Q: What does DFT (PBEsol) give for La3Ga2Al2Cl (Cm) (+1.6% strain along [010], no Poisson relaxation)?
A: The mean nearest-neighbour (NN) spacing is 2.786 Å, the distance from chlorine to the closest atom in its first coordination shell is 2.827 Å and the distance from Cl to its farthest first-shell neighbor is 3.124 Å.

Q: What does DFT (PBEsol) give for a two-dimensional (2D) nanosheet of Bi3SbTe6 (biaxial in-plane strain ε = +0.8%)?
A: The ionization energy is 5.29 eV.

Q: What does DFT (PBEsol) give for hexagonal cesium cadmium bromide (+1% axial strain in the [0001] direction)?
A: The strain energy per atom is 0.220 meV per atom and the axial stress under uniaxial loading (tensile positive) is 0.292 GPa.

Q: What does DFT (PBEsol) give for NaTaO3 (R-3)?
A: The ρ_calc is 6.542 g/cm^3, the mean nearest-neighbour (NN) spacing is 2.001 Å, the lattice parameter a is 5.321 Å, the c is 15.65 Å and the average nearest-neighbor distance at the 6-coordinate Ta site is 1.995 Å.
Experimentally, NaTaO3 (Pnma) has a density of 7.127 g/cm³ (single crystal).

Task: estimate the MACE-MPA-0+D3(BJ) (machine-learned potential) result for zirconium silicate (ZrSiO4) (P21/c).
Answer: formation energy per atom -3.10 eV/atom
Experimentally, ZrSiO4 (zircon, I41/amd) has a formation enthalpy of -2035.5 kJ/mol (298 K, drop solution calorimetry).

Q: What does SevenNet-0 (machine-learned potential) give for VTiCN (P4/mmm) (+3.6% [001]/[110] shear strain)?
A: The strain energy per atom is 3.354 meV per atom and the stress in shear is 3.147 GPa.

Task: estimate the DFT (PBEsol) result for TiOTe (P3m1).
Answer: near-Fermi-level density of states (DOS, window half-width ≈ 0.2 eV) 0.668 states/eV per atom and average electron speed at the Fermi level 1.984 10⁵ m/s

Task: estimate the DFT (PBE) result for Pb2FeI6 (Fm-3m).
Answer: volume 35.1 A^3/atom